| compound | symmetry | system | method | remark | result |
|---|---|---|---|---|---|
| Cu$_{5}$ScSn$_{2}$ | P4/mmm | $\mathrm{Hf_{Sc}}$ center, 1 out of 4 | GGA-PBEsol | - | density of states within about 0.4 eV of the Fermi level 0.309 states/eV per atom |
| HfTaSe2Te2 | P2/m | Lu substituting for Hf, 1 in 4 | r²SCAN | doubtful: it includes the strain energy of another functional's geometry | substitution energy -0.85 eV |
| BaSrUNiO₆ | No. 216 | - | HSE | - | elastic Debye temperature 384.7 K |
| Zr2AuAl2 | P4/mbm | - | GGA-PBEsol | without LO-TO splitting | highest zone-center phonon frequency 405 cm-1 |
| BaPtSn$_{3}$ | I4mm | $\mathrm{As_{Sn}}$ center (8-fold site), 1 out of 15 | r2SCAN+SOC | doubtful: it includes the strain energy of another functional's geometry | substitution energy 0.06 eV |
| BSe | R-3m | sheet, 4 layers | LDA | - | ionization energy 5.15 eV |
| Nb$_{2}$Pt$_{5}$Rh$_{5}$ | C2/m | (100) surface plane, 10.4 Å thick | GGA-PBEsol | - | surface energy 2.61 J/m2 |
| AsPd$_{3}$Se | C2/m | - | HSE | - | calculated band gap 0.00 eV |